Within r2SCAN on r2SCAN+rVV10 geometries, an F atom (bonded to Si of the surface; accepting an H bond from F) of reacted NF3 (split into N2 (with N from the slab, with no bond to the surface), 2 × F (on Si) and HF (with H from the slab, with no bond to the surface)) on NH2/NH-terminated a-Si3N4 (4.3 NH2 nm⁻², 4.3 NH nm⁻²) (0.86 nm⁻² coverage) (remark: one small patch, and a learned potential made the glass; the surface is metastable, as it has a lower form; other products may be lower) is found to have a Q_Bader of F (ground state) of -0.86 e, an atoms-in-molecules (AIM) charge on F with the core vacancy present and its charge counted of -0.07 e and a Bader electron gain ΔN of the adsorbate in response to core ionization (overestimates the transferred charge) of 0.16. Within HSE06, polar orthorhombic (Pca21) ZrO2 with In on 6.25% of the cation sites and Ta on 6.25% of the cation sites (stress-free, one quasi-random Zr28In2Ta2O64 cell, single domain, axis 1 the long one and 3 along the polarization as counted from fluorite) (remark: not checked against measurements) is found to have a d33 of -1.8 pm/V, a d31 of -6.5 pm/V, a d32 of -2.0 pm/V, a d15 of -4.8 pm/V, a d24 of 7.1 pm/V and an effective piezoelectric coefficient d33,f of a clamped film along c of -3.89 pm/V. Within transition-state theory on r2SCAN+rVV10, the reaction SiH2Cl2(g) → SiHCl2* + H* (dissociative adsorption) at the two atoms of one dimer (bare Ge and bare Ge) on clean Si(001)-(2×1) with a top layer of Ge (periodic surface cell, 2.36 nm²) (remark: this method missed its lab check on barriers) is found to have a log10 k (s⁻¹) for barrier crossing from the adsorbed state, 800 °C of 9.5 and a log10 k (s⁻¹) for barrier crossing from the adsorbed state, 1000 °C of 9.9. the Ruddlesden-Popper phase Sr3Hf2O7 (coherently strained (001) film, biaxial ε∥ = -2%, C2/c symmetry) was studied in HSE06 on r2SCAN+rVV10 geometries (remark: not checked against measurements), where its computed electronic band gap equals 5.9 eV. the reaction Ir(EtCp)(cod)* → Ir(cyclo[C(CHCH3)CHCHCHCH])(cod)* + H* on Ir(111) precovered with 0.6 (EtCp) per nm² (1.61 nm² cell, cod: 1,5-cyclooctadiene) was studied in rev-vdW-DF2 (remark: this method missed its lab check on clean surfaces' barriers; any barrier to entering the layer is left out), where its ETS − E(gas-phase reactant) equals -0.49 eV. An interstitial Cu atom in quartz (silicon dioxide) (P3221, #154) (charge +2, spin 1/2, about C1 symmetry, nucleus: O with 2 Si at 1.65 to 1.67 Å and 1 Cu at 2.26 Å, 2.26 Å from the atom with the most spin) was studied in HSE06, where its smallest-magnitude principal value of the ¹⁷O hyperfine tensor equals -12.7 MHz, its intermediate-magnitude principal value of the ¹⁷O hyperfine tensor equals -12.7 MHz, its largest-magnitude principal value of the ¹⁷O hyperfine tensor equals -32.4 MHz and its core correction A1c to the ¹⁷O Fermi-contact hyperfine coupling equals 4.71 MHz. the gas-phase ion-pair formation e⁻ + TeH(iPr) → Te(iPr)⁺ + H⁻ + e⁻ was studied in ωB97M-V//ωB97X-D3(BJ) (remark: not checked against measurements), where its 0 K thermochemical threshold energy equals 10.03 eV. Within HSE06, Al on C's site in C (Fd-3m) (in its lowest form at each charge) is found to have a defect relaxation volume in charge state +1 at EF = E_VBM of 10.0 Å3, a defect relaxation volume in charge state +1 at EF = E_CBM of 10.9 Å3, a strain derivative of the defect formation energy, dE_f/dε, for biaxial tension in the (001) plane, q = +1, EF at the VBM of -519 meV/%, a rate of change of the formation energy with uniaxial-stress tensile strain along [110], q = +1, Fermi energy at the valence band edge, lowest value over orientations of -287 meV/% and a max. dE_f/dε over orientations (uniaxial stress ∥ [110], tensile ε > 0, q = +1, EF = E_VBM) of -227 meV/%. an anatase TiO2 supercell of 16 formula units with 1 Be substituting for Ti and 2 F for O (lowest-energy configuration found, zero stress, space group P1, axes of the ideal anatase cell with a ≤ b) was studied in r2SCAN+rVV10 (remark: not checked against measurements), where its lattice constant a equals 3.771 Å, its unit cell parameter b equals 3.775 Å, its lattice constant c equals 9.503 Å, its cell volume per formula unit equals 33.82 Å3 and its max. cell-angle deviation from 90° equals 0.3 °. Within r2SCAN on r2SCAN+rVV10 geometries, a surface Ta atom (bonded to 6 N; 4.1 Å below the surface's top heavy atom; one of 12 alike) of θ-TaN(0001), with a full layer of NH in the places of the next N (remark: an idealized termination) is found to have a Q_Bader of Ta (ground state) of 1.64 e and an atoms-in-molecules (AIM) charge on Ta with the core vacancy present and its charge counted of 1.10 e. Within transition-state theory on optB88-vdW//r2SCAN+rVV10, dicarbonyl(methylcyclopentadienyl)(nitrosyl)molybdenum adsorbed on a full inhibitor layer of acetic acid (bound by AcOH + OH* → C2H3O2* + H2O; 5.4 per nm²) on amorphous Al2O3 surface with an OH density of 7.2 nm⁻² (A = 1.11 nm², P = 10 Pa) (remark: not checked against measurements; one patch of a glass that a learned potential made; the reference layer relaxed to a lower form; the slab has a lower form; with estimated vibrations) is found to have a common logarithm of the fraction of sites occupied by the intact molecule at equilibrium at 250 °C, disregarding reactions of -6.8. A Zn atom (bonded to 4 O; 3.57 Å from the defect) at an O vacancy holding one H (charge +1; as H on metal; the missing O was bonded to 1 In and 2 Ga; nearest metals In at 1.9 Å, Ga at 2.4 Å, Ga at 2.7 Å, Zn at 3.2 Å and Zn at 3.3 Å) in amorphous In-Ga-Zn oxide (In:Ga:Zn = 2:1:1) was studied in r²SCAN (remark: not checked against measurements; a learned potential made the glass; without the cell's charged background, about 0.2 eV higher per unit of positive charge; with the core hole its sign may differ), where its Zn 1s XPS binding energy shift (initial-state approximation) referenced to the mean of all Zn sites in the defect-free film equals 0.03 eV and its initial-state zinc 1s core-electron binding energy minus that of the same atom without the defect equals 0.02 eV. the reaction CHCHCC* → C2H2* + C2* on Mo(111) was studied in r2SCAN+rVV10//rev-vdW-DF2 (remark: the same calculation in rev-vdW-DF2 missed its lab check), where its ETS − EIS, with the adsorbed reactant as initial state equals 0.56 eV. Within B2GP-PLYP-D3(BJ)//ωB97X-D3(BJ), gaseous Sb(CF3)Cl2 (name: dichloro(trifluoromethyl)antimony) (remark: not checked against measurements) is found to have a vertical ionization potential of 10.40 eV, an adiabatic ionization energy of 9.89 eV, an EA_vert of 0.55 eV, an adiabatic EA of 1.97 eV and a vertical detachment energy of the anion of 3.64 eV. Within CCSD(T)//ωB97X-D3(BJ), the gas-phase dissociative electron attachment e⁻ + AlHPh → AlH + Ph⁻ (remark: not checked against measurements) is found to have a 0 K thermochemical threshold energy of 1.29 eV. An O atom (bonded to 2 In and 2 Zn; 2.69 Å from the defect) at an O vacancy holding one H (charge -1; as H on metal; the missing O was bonded to 1 In, 1 Ga and 2 Zn; nearest metals Zn at 1.7 Å, Zn at 1.8 Å, Ga at 1.8 Å, In at 2.6 Å and Zn at 3.3 Å) in amorphous InGaZnO4 (cooled at 270 K/ps) was studied in r²SCAN (remark: not checked against measurements; a learned potential made the glass; it may ionize in a larger cell; metals trap two of the electrons, and in HSE06 such forms are almost never as stable as charge +1; without the cell's charged background, about 0.2 eV higher per unit of positive charge; with the core hole its sign may differ), where its O 1s XPS binding energy shift (initial-state approximation) referenced to the mean of all O sites in the defect-free film equals -0.40 eV and its initial-state oxygen 1s core-electron binding energy minus that of the same atom without the defect equals 0.05 eV.